crystal	case	theory	remark	result
amorphous indium zinc oxide with an atomic In:Zn ratio of 5:1	In atom (bonded to 5 O; 3.35 Å from the defect) at an O vacancy holding two H (charge +2; as one H on metal and a hydroxyl; the missing O was bonded to 2 In and 1 Zn; nearest metals Zn at 1.8 Å, In at 2.2 Å, In at 2.5 Å, In at 3.4 Å and In at 3.4 Å)	LAK on r2SCAN geometries	such values missed their lab check, which had only other elements; a learned potential made the glass	¹¹⁵In C_Q 305 MHz
amorphous indium zinc oxide with an atomic In:Zn ratio of 2:1	In atom (bonded to 6 O; 3.95 Å from the defect) at an O vacancy holding one H (charge -1; as H on metal; the missing O was bonded to 3 In; nearest metals In at 1.8 Å, In at 2.1 Å, In at 2.7 Å, In at 3.5 Å and In at 3.6 Å)	HSE06 on r2SCAN geometries	such values missed their lab check, which had only other elements; a learned potential made the glass; it may ionize in a larger cell; metals trap two of the electrons, and in HSE06 such forms are almost never as stable as charge +1	¹¹⁵In C_Q -179 MHz
amorphous indium gallium oxide with an atomic In:Ga ratio of 2:1	In atom (bonded to 5 O; to 6 O without the defect; 3.40 Å from the defect) at an O vacancy with one H 2.6 Å away (charge -1; as H on metal; the missing O was bonded to 2 In and 1 Ga; the metals nearest to the vacant site are In at 1.4 Å, In at 1.9 Å, Ga at 2.2 Å, In at 3.4 Å and In at 3.4 Å)	r2SCAN meta-GGA	such values missed their lab check, which had only other elements; a learned potential made the glass; metals trap two of the electrons, and in HSE06 such forms are almost never as stable as charge +1	¹¹⁵In C_Q -262 MHz; quadrupolar asymmetry parameter η_Q 0.53